orthorhombic CGe2Si2Sn(010) surface (space group Imm2, No. 44), 5.8-Å-thick slab by LDA => electronic DOS in a window of about ±0.2 eV centered on the Fermi energy 0.336 states/eV per atom